DFT results

When CrInO<sub>4</sub>Sr (Pnma) is calculated with r2SCAN, the formation energy is -2.40 eV per atom. We ran r²SCAN+rVV10 on Ag<sub>2</sub>CsPS<sub>4</sub> (I222) and found that its formation energy is -0.58 eV per atom. When BrCl<sub>2</sub>La<sub>2</sub> (C2/m) is calculated with HSEsol, the formation energy is -2.03 eV per atom. We ran r2SCAN on TlMoO3 (Fd-3m) and found that its formation energy is -1.72 eV per atom. When BeSbO2F (P21) is calculated with rev-vdW-DF2, the formation energy is -2.17 eV per atom. We ran PBE on K2CrS2 (Immm) and found that its formation energy is -0.88 eV per atom. We ran r²SCAN+U on LiFeSiO4 (Pc) and found that its formation energy is -2.44 eV per atom. When (C4H8O2)(Cl2) (C2/m) is calculated with revPBE+D3, the formation energy is -0.28 eV per atom.